We ran HSE06 hybrid DFT on Ti-site Bi (Bi_Ti) in Au4Ti (space group C2/m) (on 1 of 6 sublattice sites) (remark: doubtful: it includes the strain energy of another functional's geometry) and found that its energy of substitution is 2.23 eV. When PdSbZr (space group Pnma) is calculated with DFT (PBEsol), the ΔEf is -0.80 eV per atom. We ran HSE06 hybrid DFT on Ca-site Mg (Mg_Ca) (site 1 of 3) in Ca6OSi2 (space group P2_1/c) (on 1 of 24 sublattice sites) and found that its computed widest gap in the density of states around EF is 0.566 eV and its computed HOMO-LUMO gap is 0.566 eV. We ran DFT (PBEsol) on a (110)-oriented surface of CaSc4Zn5 (space group P4/mmm) (slab thickness = 4.7 Å) and found that its computed band-gap energy is 0.00 eV. When HfScZn2 (space group Fm-3m) is calculated with HSE06 hybrid DFT, the D(E) averaged from about 0.2 eV below to about 0.2 eV above EF is 0.550 states/eV per atom and the avg. Fermi velocity vF is 3.843 10⁵ m/s. When the (100) surface of Hf2AlSi2 (space group Immm) (5.7 Å film) is calculated with DFT (PBEsol), the D(E) averaged from about 0.2 eV below to about 0.2 eV above EF is 0.882 states/eV per atom. When a sheet of Th2S2SeH2 (space group R-3m) (1 layer) is calculated with r2SCAN+D3(BJ), the electron affinity (EA) is 4.39 eV. When a neutral Zr-on-Na antisite in Na2ZrF6 (space group P-31m) (27-atom cell) is calculated with r2SCAN+D3(BJ)-ATM, the M_tot per cell is 3 μB and the maximum local spin moment is 0.799 μB. We ran HSE06 hybrid DFT on a (100)-oriented surface of BrCl3Cs4 (space group I4/mmm) (slab thickness = 10.5 Å) and found that its computed direct gap Eg,dir is 5.425 eV. We ran DFT (PBEsol) on InRu2Y3 (space group P4/mmm) and found that its mean atomic volume is 21.2 Å^3/atom. When a neutral missing I atom (v_I) (3-fold site) in orthorhombic EuI2 (space group Pbca) (24-atom simulation cell) is calculated with HSE06 hybrid DFT (remark: doubtful), the computed widest gap in the density of states around EF is 2.146 eV. We ran TPSS on P5Ti4 (space group I4/m) and found that its computed band-gap energy is 0.00 eV. When a (100)-oriented surface of CuSn4 (space group P4/nbm) (slab thickness = 12.6 Å) is calculated with HSE06 hybrid DFT, the computed band-gap energy is 0.00 eV. We ran HSE06 hybrid DFT on a (11-20)-oriented surface of NiAs-type STi (slab thickness = 4.8 Å) and found that its work function Φ is 3.58 eV. We ran HSE06 hybrid DFT on OSSi (space group I2_12_12_1) and found that its arithmetic mean of the Voigt and Reuss shear moduli is 28.18 GPa, its aggregate Young's modulus Y (VRH) is 65.51 GPa, its Poisson's ratio from the Hill-averaged bulk and shear moduli is 0.163, its polycrystalline longitudinal sound velocity is 5.578 km/s, its polycrystalline shear wave velocity is 3.541 km/s and its ΘD (elastic) is 436.4 K. When the (110) surface of Ga2GeSe (space group I-42d) (6.1 Å film) is calculated with r2SCAN meta-GGA, the E_surf is 0.67 J m⁻². We ran PET-MAD-S 1.6 (machine-learned potential) on TiNb3C2As2 (space group P3m1) and found that its bulk modulus K is 180 GPa. When a (111)-cut slab of Br6Cs2Mn (~12 Å thick, indexed on the ordered crystal's axes) is calculated with HSE06 hybrid DFT, the total magnetic moment per atom is 0.33 μ_B/atom. When Cu-site In (In_Cu) (site 2 of 2) in CaCu2F8Sr (space group I-4) (on 1 of 8 sublattice sites) is calculated with r2SCAN meta-GGA, the average bond length at the dopant site (4 nearest neighbors) is 2.027 Å and the relative change in volume per atom is 0.214 %. We ran HSE06 hybrid DFT on rhombohedral KNbO3 (space group R3m) and found that its computed widest gap in the density of states around EF is 3.662 eV and its computed HOMO-LUMO gap is 3.662 eV. When Nb4SnC2P (space group P-6m2) is calculated with SevenNet-l3i5 (machine-learned potential), the mean atomic volume is 15.0 Å^3/atom. We ran r2SCAN+D3(BJ)-ATM on La3Cu4P4O2 (space group I4/mmm) (remark: doubtful) and found that its D(E) averaged from about 0.4 eV below to about 0.4 eV above EF is 0.236 states/eV per atom. When a neutral missing Cr atom (Va_Cr) (next to 8 V) in Cr5V3 (space group P4/mmm) (32-atom simulation cell) is calculated with r2SCAN+rVV10, the D(E) averaged from about 0.4 eV below to about 0.4 eV above EF is 0.747 states/eV per atom. When Ti-site Y (Y_Ti) in B11 AgTi (on 1 of 16 sublattice sites) is calculated with TPSS, the D(E) averaged from about 0.4 eV below to about 0.4 eV above EF is 0.596 states/eV per atom.